DFT results

HSE06-D3(BJ)//r2SCAN+rVV10 predicts that the reaction Hf(NMe2)4 → HfC8H24N4(H)* (in which the surface's O-H bond parts, with what it took from the surface in brackets; Hf(NMe2)4 = tetrakis(dimethylamido)hafnium) at a full inhibitor layer of HCOOH (bound by HCOOH + OH* → CHO2* + H2O; 6.7 per nm²), less one molecule per cell, on non-crystalline HfO2 with 6.7 surface OH groups per square nanometer (1.19 nm² cell) (remark: not checked against measurements; one patch of a glass that a learned potential made) has a reaction energy to the adsorbed products, relative to the separated reactants of -0.92 eV.